First-principles data

hybrid DFT (HSE06) run on monoclinic ordered CoSn0.5Ge0.5 (P2_1/c) finished: calculated smallest direct gap = 0.49 eV
DFT (r2SCAN) run on tetragonal Ta5W17GeSb (I4/mmm) finished: density ρ = 17.34 g/cm3, energy above the convex hull of competing phases = 61 meV per atom, cohesive energy E_c = 7.62 eV per atom, DOS(E_F) = 0.36 per eV per atom
DFT (r2SCAN) run on orthorhombic ScInAl2O6 (Pna2_1) finished: heat of formation = -3.02 eV per atom
DFT-PBEsol run on orthorhombic Sc3SbTe (Pnma) finished: elastic shear modulus = 43 GPa, Young's modulus of elasticity = 110 GPa
r2SCAN+rVV10 run on HgMo2Te4 (R-3m) finished: net spin moment = 0.00 μB/atom
DFT (r2SCAN) run on tetragonal RbTa2O5F (I-4m2) (remark: with most of the surface rearranged) finished: area-weighted mean surface energy from the Wulff construction = 0.87 J/m², flatness of the Wulff construction = 1, elongation of the Wulff shape = 1.06, sphericity of the equilibrium crystal shape = 0.95, 5 nm particle formation energy = -2.989 eV per atom
DFT (r2SCAN) run on trigonal Ti5Hg3B4CN (P3m1) finished: cell volume per atom = 12.5 Å^3/atom
DFT (r2SCAN) run on cubic CaNiSi (P2_13) finished: cell volume per atom = 18.9 Å^3/atom